DFT (PBEsol) gives monoclinic Y5Pb2O12 [C2/m] a lowest optical phonon at the zone centre (negative if imaginary) of 64.78 cm⁻¹.